{"compound": "the reaction N(CH3)2* + O* → CH3NCH2* + OH* on Mo(110)", "method": "r²SCAN+rVV10//rev-vdW-DF2", "remark": "the same calculation in rev-vdW-DF2 missed its lab check; a lower path, on which other bonds change too, may exist", "activation barrier from reactants adsorbed at infinite separation [eV]": 1.39}
{"compound": "the reaction cyclo[C(CC)CCC(CH2)CHCH]* + O* → cyclo[C(CC)CCC(CH)CHCH]* + OH* on Ru(10-15)", "method": "rev-vdW-DF2", "remark": "this method missed its lab check", "activation barrier from reactants adsorbed at infinite separation [eV]": 2.04}
{"compound": "CH2CH(C)O* + O* → CHCH(C)O* + OH* on Rh(211)", "method": "optB88-vdW//rev-vdW-DF2", "remark": "the same calculation in rev-vdW-DF2 missed its lab check", "activation barrier from reactants adsorbed at infinite separation [eV]": 1.66}
{"compound": "CH2CH(CH2)O* + O* → CH2CH(CH)O* + OH* on Ir(111)", "method": "RPBE//rev-vdW-DF2", "activation barrier from reactants adsorbed at infinite separation [eV]": 1.36}